Calculated properties

Compound & Symmetry & System & Method & Result \\
\hline
Ti$_{3}$Sr$_{4}$O$_{10}$ & I4/mmm, tetragonal & bromine incorporated on the oxygen sublattice ($\mathrm{Br_{O}}$) (site 1 of 4), 5% Br substitution & hybrid DFT (HSE06) & theoretical E$_{LUMO}$ − E$_{HOMO}$ 0.000 eV \\
Ga$_{3}$NP$_{2}$ & R3, rhombohedral & arsenic incorporated on the phosphorus sublattice ($\mathrm{As_{P}}$) (site 2 of 2), 1 out of 8 & WC & theoretical E$_{LUMO}$ − E$_{HOMO}$ 0.000 eV \\
PdTi$_{4}$S$_{8}$ & F$\bar{4}$3m, cubic & neutral palladium vacancy ($\mathrm{V_{Pd}}$), cell size N$_{atoms}$ = 52 & DFT (LDA) & theoretical E$_{LUMO}$ − E$_{HOMO}$ 0.000 eV \\
SnTl$_{2}$SrCl$_{6}$ & R3, rhombohedral & cadmium incorporated on the thallium sublattice ($\mathrm{Cd_{Tl}}$) (site 2 of 2), 1 out of 8 & M08-HX & theoretical E$_{LUMO}$ − E$_{HOMO}$ 3.211 eV; total spin moment per cell 1 Bohr magnetons; largest on-site spin moment 0.378 Bohr magnetons \\